Computed values

Q: What does r2SCAN give for Sr3Ca4Sn3N2 (Cmmm)?
A: The theoretical Eg^SOC is 0.00 eV.

Task: estimate the r2SCAN result for TaRuB (Pbam).
Answer: theoretical Eg^SOC 0.00 eV

Q: What does HSE06 give for AcRuSiH (P4/nmm)?
A: The theoretical Eg^SOC is 0.00 eV.

Task: estimate the r2SCAN result for Ti2Ni2IrPdAl2 (P-4m2).
Answer: theoretical Eg^SOC 0.00 eV

Q: What does r2SCAN give for AgAu3Sn (Cmcm)?
A: The theoretical Eg^SOC is 0.00 eV.

Q: What does r2SCAN give for La8FeSn2 (C2/m)?
A: The theoretical Eg^SOC is 0.00 eV.

Q: What does HSE06 give for NiSnSe (P2_13)?
A: The theoretical Eg^SOC is 0.00 eV.

Q: What does r2SCAN give for Ta3Ga2 (P4/mbm)?
A: The theoretical Eg^SOC is 0.00 eV.

Q: What does r²SCAN+rVV10 give for Ba2Au4SnBi3 (P-4m2)?
A: The theoretical Eg^SOC is 0.00 eV.

Q: What does r2SCAN give for LaRh2SbAs (P4/nmm)?
A: The theoretical Eg^SOC is 0.00 eV.

Task: estimate the HSE06 result for YTe2 (C2/m).
Answer: theoretical Eg^SOC 0.00 eV

Task: estimate the r2SCAN result for Mg3Pt4Ga (I4/mmm).
Answer: theoretical Eg^SOC 0.00 eV

Task: estimate the HSE06 result for Ca3AuIn3Si2 (P-62m).
Answer: theoretical Eg^SOC 0.00 eV

Q: What does HSE06 give for Sr2MgPt3Sb4 (P-4m2)?
A: The theoretical Eg^SOC is 0.00 eV.

Q: What does r2SCAN give for V6WRh (Cmmm)?
A: The theoretical Eg^SOC is 0.00 eV.

Task: estimate the r2SCAN result for Sc2MgPt2 (Immm).
Answer: theoretical Eg^SOC 0.00 eV

Q: What does r2SCAN give for HfTaSn (P4/nmm)?
A: The theoretical Eg^SOC is 0.00 eV.

Q: What does r2SCAN give for HfTaB3 (Cmcm)?
A: The theoretical Eg^SOC is 0.00 eV.

Task: estimate the r2SCAN result for Ti4BiSb (I4mm).
Answer: theoretical Eg^SOC 0.00 eV

Q: What does r2SCAN give for CaIrInSn (Cmc2_1)?
A: The theoretical Eg^SOC is 0.00 eV.

Task: estimate the r2SCAN result for VPtAl2 (P4/mmm).
Answer: theoretical Eg^SOC 0.00 eV

Q: What does r2SCAN give for Y4AlTe (Pnma)?
A: The theoretical Eg^SOC is 0.00 eV.

Task: estimate the r2SCAN result for V6GaSn (Amm2).
Answer: theoretical Eg^SOC 0.00 eV

Task: estimate the r2SCAN result for SnP4 (P21/c).
Answer: theoretical Eg^SOC 0.00 eV